Computed values

With r2SCAN+rVV10, we obtain for a free-standing ZrO2 slab (parent phase: tetragonal P42/nmc, orientation: (101), cation layers: 6) (indexed on a 3.6 × 3.6 × 5.2 Å cell, bare, doped with 1 N for O and 1 F for O per 45 Å² cell, dopants in the second cation layer) (remark: not checked against measurements) an E_sol, N from HF and NH3, H2O given off of 1.744 eV per N and a change in the vacuum level difference across the slab relative to the undoped slab (surface closer to the dopants minus surface farther away) of -0.57 eV. Calculations on a free-standing (010) film of 6 cation layers cut from polar orthorhombic (Pca21) Hf0.5Zr0.5O2 (polar axis c, Hf and Zr in alternate planes, 2×1 cell, bare, doped with 2 N for O and 1 O vacancy per 53 Å² cell, dopants in the outermost cation layer) with one-shot HSE06 on r2SCAN+rVV10 orbitals and geometries (remark: not checked against measurements) yield a nitrogen incorporation energy with uptake of NH3 and release of H2O of 2.466 eV per N.